Computed values

1. ordered Hf0.5Zr0.5SnSe4 (space group P3m1), S dopant on a Se site (S_Se) (site 7 of 8), on 1 of 32 sublattice sites: r2SCAN+D3(BJ) cell parameter a 3.792 angstrom, unit-cell parameter c 24.84 angstrom, average distance from the dopant site to its 3 nearest neighbors 2.555 angstrom, relative change in volume per atom -0.299 %